First-principles data

tetragonal AgAuLa (I4mm, no. 107) (on the lattice of HfAuAg) was studied in PBEsol, where its density of states within about 0.2 eV of the Fermi level equals 0.422 states/eV per atom and its mean Fermi velocity equals 6.736 10⁵ m/s.
Cu2HgSiSeTe3 (Cm) (+2% biaxial strain in the (100) plane) was studied in PBEsol, where its density of states within about 0.2 eV of the Fermi level equals 0.029 states/eV per atom, its energy relative to the unstrained cell equals 7.080 meV/atom and its mean in-plane stress, positive in tension equals 2.181 GPa.
trigonal Se₄Te₂Ti₂Zr (P-3m1, no. 164) was studied in r2SCAN, where its density of states within about 0.2 eV of the Fermi level equals 0.261 states/eV per atom.
orthorhombic Al₅CoNiTa (Pmm2, no. 25) (on the lattice of TaNbNiAl5) was studied in r2SCAN, where its density of states within about 0.2 eV of the Fermi level equals 0.466 states/eV per atom, its shear modulus (Hill average) equals 61.97 GPa, its Young's modulus (Hill average) equals 153.3 GPa, its Poisson's ratio (Hill average) equals 0.237, its longitudinal speed of sound in a polycrystal equals 5.512 km/s and its transverse speed of sound in a polycrystal equals 3.236 km/s.
tetragonal Ge₂LuOs₂ (I4/mmm, no. 139) was studied in HSE06, where its density of states within about 0.2 eV of the Fermi level equals 0.427 states/eV per atom.
rhombohedral Se₂Ta (R-3m, no. 166) was studied in r2SCAN+D3(BJ), where its density of states within about 0.2 eV of the Fermi level equals 0.524 states/eV per atom, its shear modulus (Hill average) equals 27.27 GPa, its Young's modulus (Hill average) equals 67.50 GPa, its elastic constant C11 equals 143.2 GPa, its elastic constant C12 equals 27.31 GPa and its elastic constant C13 equals 11.51 GPa.
Within r2SCAN, rhombohedral AgPt₂Sn₄ (R-3m, no. 166) is found to have a density of states within about 0.2 eV of the Fermi level of 0.323 states/eV per atom.
BaCdAu2As2 (P-3m1) was studied in AM05, where its density of states within about 0.2 eV of the Fermi level equals 0.185 states/eV per atom.
monoclinic AgGaY (C2/m, no. 12) was studied in PBEsol+SOC, where its density of states within about 0.2 eV of the Fermi level equals 0.510 states/eV per atom.
tetragonal RuSi₂V₅ (P-4m2, no. 115) was studied in PBEsol, where its density of states within about 0.2 eV of the Fermi level equals 0.517 states/eV per atom, its shear modulus (Hill average) equals 137.8 GPa, its Young's modulus (Hill average) equals 345.0 GPa, its elastic constant C11 equals 415.8 GPa, its elastic constant C12 equals 141.5 GPa and its elastic constant C13 equals 124.7 GPa.
trigonal BaHg₂Sb₂Sr (P-3m1, no. 164) was studied in LDA, where its density of states within about 0.2 eV of the Fermi level equals 0.371 states/eV per atom.
rhombohedral CPb₂Si₇ (R3m, no. 160) (on the lattice of Sn2Si7C) was studied in TASK, where its density of states within about 0.2 eV of the Fermi level equals 0.117 states/eV per atom.
Sr2PdAg (P21/m) was studied in revTPSS, where its density of states within about 0.2 eV of the Fermi level equals 0.498 states/eV per atom.
tetragonal MoSi₂Zr₂ (P4/mbm, no. 127) (+1.8% shear strain between [110] and [001]) was studied in PBEsol, where its density of states within about 0.2 eV of the Fermi level equals 0.361 states/eV per atom, its energy relative to the unstrained cell equals 2.384 meV/atom and its shear stress equals 2.523 GPa.
Within LAK, tetragonal AuInNi₂ (P4/mmm, no. 123) (+1.5% biaxial strain in the (100) plane, other dimensions held) is found to have a density of states within about 0.2 eV of the Fermi level of 0.313 states/eV per atom and a mean Fermi velocity of 3.892 10⁵ m/s.
Within r2SCAN, Mn2CoPt2Pd3 (Amm2) (on the lattice of Mn2CoPt2Ni3) is found to have a density of states within about 0.2 eV of the Fermi level of 0.466 states/eV per atom, a spin polarisation near the Fermi level of -12.29 % and a largest spin moment on one atom of 3.831 μB.